Simulation summary

[r²SCAN+rVV10] vanadium-doped 2H-MoS2 (P63/mmc) at a doping level of 7.7×10²⁰ atoms/cm³ (4.17% Mo-site substitution), bulk layered crystal, periodic array of neutral dopants, at the undoped r2SCAN+rVV10 lattice, site symmetry -6m2 (remark: not checked against measurements): average V nearest-neighbor distance = 2.351 Å, V off-center displacement = 0.00 Å, mean NN distance dNN of the replaced atom (undoped host) = 2.405 Å